crystal & symmetry & case & theory & remark & electron effective mass m* [m_e] \\
\hline
ilmenite LiNbO3 & - & - & vdW-DF-cx & doubtful & 2.28 \\
LiAgCl2 & R-3m & uniaxial strain ε = -2% along [0001] & PBE+D3(BJ) & - & 0.38 \\
Li2InCl5 & I4/m & - & DFT-PBE & - & 1.03 \\
Cu2WS2Se2 & - & sheet, -1.6% biaxial strain in its plane & DFT (LDA) & doubtful & 1.10 \\
ordered Hf0.5Ti0.5S2 & Pc & - & DFT-PBEsol & doubtful & 2.42 \\
ScTaO4 & I4_1/a & - & DFT (r2SCAN) & - & 1.66 \\
Ba2SnZrO6 & P4/mmm & - & DFT-PBEsol & - & 0.31 \\
ordered PbS0.75Se0.125Te0.125 & R-3m & uniaxial strain ε = -0.5% along [0001] & SCAN & - & 0.16 \\
InSe & - & sheet & PBE+D3(BJ)+SOC & - & 0.18 \\
ordered W0.5Mo0.5O3 & - & sheet & revTPSS & - & 0.53 \\
ordered Ga0.5Al0.5As0.5Sb0.5 & R3m & - & DFT-PBE & doubtful: the gap is so narrow that the bands may be inverted & 0.05 \\
GeSi4C5 & I-4m2 & on the lattice of SnSi4C5 & DFT-PBEsol & - & 0.30 \\